{"compound": "TiAlBrCl5", "space_group": "#1", "method": "r2SCAN", "mass density [g/cm^3]": 3.090, "average nearest-neighbor distance [Å]": 2.368, "cell parameter a [Å]": 6.040, "length of lattice vector b [Å]": 6.128, "lattice parameter c [Å]": 6.541, "mean Br–neighbor distance (2 nearest neighbors) [Å]": 2.525}
{"compound": "MgCdZn2Se2S2", "space_group": "#8", "method": "SOGGA", "calculated Eg [eV]": 1.16}
{"compound": "KBaSb", "space_group": "F-43m", "system": "(110) surface, 11.5 Å film", "method": "r2SCAN", "valence band maximum below the vacuum level [eV]": 3.09}
{"compound": "PbSe", "space_group": "#194", "system": "(10-10)-oriented surface, slab thickness = 7.3 Å", "method": "PBEsol", "EA [eV]": 4.32, "expt.": "PbSe (Fm-3m): electron affinity 4.2 eV"}
{"compound": "Cu2CdGeSeTe3", "space_group": "#8", "method": "HSE06", "atomic volume [Å³/atom]": 27.4}
{"compound": "Nb2Mo2AlC3", "space_group": "P63/mmc", "system": "Cd substituting for Al, 25% Cd", "method": "PBEsol", "electronic DOS in a window of about ±0.4 eV centered on the Fermi energy [states/eV per atom]": 0.433}
{"compound": "Au3Ag6In2", "system": "(001) film, around 10 Å in thickness, indices relative to the ordered structure's axes, outermost Ag exchanged for Co", "method": "HISS", "calculated Eg [eV]": 0.00}
{"compound": "Sr2Mg4Sn3Bi", "space_group": "#115", "system": "neutral Mg on the Sn site (5-fold site), 30-atom host supercell", "method": "r²SCAN+SOC", "electronic DOS in a window of about ±0.4 eV centered on the Fermi energy [states/eV per atom]": 0.276}